Calculated properties

The etch step (*Si)2(*SiH)SiH + F(g) → (*Si)2(*SiH)Si• + HF(g) (F• taking H) on Si(100)-(2×1), with one H on each dimer atom (1.18 nm² cell) was studied in r2SCAN+rVV10 (remark: this method missed its lab check on barriers; no saddle was found; semilocal DFT tends to lower or remove radicals' barriers), where its ETS − EIS equals 0.00 eV and its overall activation barrier including product desorption (maximum energy increase from any state to a subsequent one) equals 0.18 eV.